Calculated properties

DFT (r2SCAN) predicts that Ca4CdPb2 (R-3m) has a Hill-averaged shear modulus G_H of 24.29 GPa, a Young's modulus (Voigt–Reuss–Hill average) of 58.50 GPa, an elastic constant C11 of 66.37 GPa, an elastic constant C12 of 17.54 GPa, an elastic constant C13 of 15.72 GPa and an elastic constant C33 of 65.94 GPa.
SevenNet-0+D3(BJ) (machine-learned potential) predicts that Ga4AlAs3Sb2 (Imm2) has a Hill-averaged shear modulus G_H of 20.89 GPa, a Young's modulus (Voigt–Reuss–Hill average) of 55.79 GPa, a ν (Hill average) of 0.335, an empirical-model Hv of 3.155 GPa, an isotropic aggregate V_P of 4.046 km s⁻¹ and a transverse acoustic velocity v_T in polycrystalline form of 2.014 km s⁻¹.
r2SCAN+D3(BJ) gives Sc2CI2 (P-3m1) a Hill-averaged shear modulus G_H of 26.47 GPa, a Young's modulus (Voigt–Reuss–Hill average) of 66.02 GPa, an elastic constant C11 of 146.1 GPa, an elastic constant C12 of 41.89 GPa and an elastic constant C13 of 8.38 GPa.
GAM predicts that Hg3ZnTe4 (R3m) has a Hill-averaged shear modulus G_H of 12.53 GPa, a Young's modulus (Voigt–Reuss–Hill average) of 32.68 GPa, an elastic constant C11 of 46.42 GPa, an elastic constant C12 of 19.61 GPa, an elastic constant C13 of 16.34 GPa and an elastic constant C33 of 53.32 GPa.